DFT results

## chlorinated monoclinic HfO2(-111), with 9.2 Cl per nm², reaction Hf(CH3)3* + Cl* → Hf vacancy + HfCl(CH3)3(g) at a top Hf atom (originally bonded to 4 O and 3 Cl), 1.31 nm² cell
HSE06-D3(BJ)//r2SCAN+rVV10 results
remark: not checked against measurements; includes the strain of a crowded layer; may include a rearrangement of the surface
E_des(etch product): 1.79 eV

## HfF4(100), reaction Hf(PMe3)2* + 4 F* → Hf vacancy + HfF4(PMe3)2(g) at a top Hf atom (originally bonded to 6 F), 1.52 nm² cell
r2SCAN+rVV10 results
remark: not checked against measurements; a state may be metastable
E_des(etch product): 4.14 eV

## fluorinated (0001)-oriented alpha-phase Al2O3, fluorine areal density 10.2×10¹⁴ cm⁻², reaction Al(NMe2)2* + F* → Al vacancy + AlF(NMe2)2(g) at a top Al atom (originally bonded to 3 F and 3 O), in a rebuilt form of the surface, 1.37 nm² cell
HSE06-D3(BJ)//r2SCAN+rVV10 results
remark: not checked against measurements; the starting site has a lower form; the surface has many rebuilt forms, and lower ones may exist
E_des(etch product): 6.10 eV

## fluorinated β-Ga2O3(010), with 11.6 F per nm², reaction Ga(OCH3)* + 2 F* → Ga vacancy + GaF2(OCH3)(g) at a top Ga atom (originally bonded to 3 F and 2 O), 1.37 nm² cell
ωB97M-V//r2SCAN+rVV10 results
remark: not checked against measurements; the surface is metastable, as it has a lower form
E_des(etch product): 5.32 eV

## α-AlF3(01-12) with one extra AlF3 formula unit, reaction Al(Me2amd)3* → Al(Me2amd)3(g) (Me2amd = N,N'-dimethylacetamidinate) at the added Al atom (originally bonded to 5 F), 1.92 nm² cell
rev-vdW-DF2//r2SCAN+rVV10 results
remark: not checked against measurements; a state may be metastable
E_des(etch product): 2.88 eV